Crystal & Space group & Case & Functional & Calculated band gap E$_{g}$ [eV] & lab value \\
\hline
BaAg2SnS4 & I222 & on the r2SCAN structure & PBE0 & 2.05 & band gap = 1.88 eV (orthorhombic, single crystal) \\